With r²SCAN on r²SCAN+rVV10 geometries, we obtain for a W atom (bonded to 4 N, and to Ni of the surface) of intact adsorbed W(NtBu)2(NMe2)2 on bare (010) surface of NiSi (space group Pnma, b < a and b < c) (surface coverage 0.44 nm⁻²) (remark: the thin slab distorts; the surface is metastable, as it has a lower form; partly dissociated, with a bond stretched by over 18%) a W Bader charge (ground state) of 1.94 e, a Bader charge of W with the core hole (hole charge included) of 1.48 e and a Bader electron gain ΔN of the adsorbate in response to core ionization (overestimates the transferred charge) of 1.19.
With DFT-r2SCAN, we obtain for W(Si) in ruthenium monosilicide in Pm-3m a QTAIM atomic charge q(W) of 1.05 e, a local magnetic moment on W of 0 μ_B, a relaxation volume of 7.6 Å³, a closest W-Ru contact of 2.56 angstrom and a closest W-Si contact of 2.93 angstrom.
Calculations on a surface W atom (bonded to 2 O and 10 W, and to Cl of the adsorbate; 1.1 Å below the adsorbate-free surface's top heavy atom; one of 2 alike) beside the adsorbed product of the step TiCl4 → TiCl3* + Cl* on W(110) slab with a p(2×1) array of O adatoms in threefold-coordinated hollows (½ monolayer) (surface coverage 0.88 nm⁻²) with r²SCAN on r²SCAN+rVV10 geometries (remark: the product may have lower forms) yield a W Bader charge (ground state) of 0.75 e, a Bader charge of W with the core hole (hole charge included) of 0.20 e and a spread of initial-state W 4f7/2 binding-energy shifts over like sites (maximum minus minimum) of 0.08 eV.
Calculations on a W atom (bonded to 12 W at 2.61 to 3.30 Å; 3.4 Å from the defect's centre; 1.5 Å into the electrode from the electrode's outer plane that the polarization points towards) at Al on W's site (0.6 Å outside the electrode's outer plane that the polarization points towards) in a stack of orthorhombic Hf0.5Zr0.5O2 between W(001) electrodes with 6.0 more O per nm² with DFT-r2SCAN (remark: one small model of the interface; the stack has a lower, rebuilt form) yield a W Bader charge (ground state) of -0.01 e.
With DFT-r2SCAN, we obtain for W(Ga) in gallium arsenide (charge -1, atom: W with 4 As at 2.42 to 2.43 Å, part of the defect) a net Bader charge on W in the ground state of 0.70 e.
With DFT-r2SCAN, we obtain for W on Ti's site in TiSi in Pnma a QTAIM atomic charge q(W) of 0.20 e, a local magnetic moment on W of 0 μ_B, a relaxation volume of -2.8 Å³, a closest W-Si contact of 2.54 angstrom and a closest W-Ti contact of 3.18 angstrom.
With r²SCAN on r²SCAN+rVV10 geometries, we obtain for a W atom (bonded to 6 Cl, and to O of the surface) of intact adsorbed WCl6 on HfO₂ (amorphous, 6.7 surface OH per nm²) (surface coverage 0.84 nm⁻²) (remark: one small patch, and a learned potential made the glass; at best metastable, as a reacted form is lower; a bond of the surface opens; less sure, as electrons probably drifted into a level that the hole pulls down) a Bader charge of W with the core hole (hole charge included) of 2.22 e and a Bader electron gain ΔN of the adsorbate in response to core ionization (overestimates the transferred charge) of 0.37.
With r²SCAN on r²SCAN+rVV10 geometries, we obtain for a W atom (in C4O4W; bonded to 4 C, and to 4 Al of the surface) of the adsorbed product of the step W(CO)5* → W(CO)4* + CO* (earlier: W(CO)6 dissociates at its bond to CO) on clean Al(111) surface (surface coverage 0.91 nm⁻²) (remark: the product may have lower forms) a W Bader charge (ground state) of 0.29 e, a Bader charge of W with the core hole (hole charge included) of -0.18 e and a Bader electron gain ΔN of the adsorbate in response to core ionization (overestimates the transferred charge) of 1.12.